At the WC level, AlAu4Sc [F-43m] shows an E_f of -0.2 eV per atom. According to r²SCAN, C3SiTiW [P3m1] has a unit-cell parameter a of 3.177 Å, a lattice parameter c of 8.301 Å, a calculated density of 6.769 g/cc and an average distance from each atom to its closest neighbor of 1.949 Å. At the r²SCAN level, Al4Ge3P4Si [Cm] (-2% isotropic strain within the (001) plane) (remark: doubtful) shows a total (electronic + ionic) dielectric constant of 11. At the HSE06 level, Au2PSe4 [I-42m] shows a density of states within about 0.2 eV of the Fermi energy of 0.666 states/eV per atom.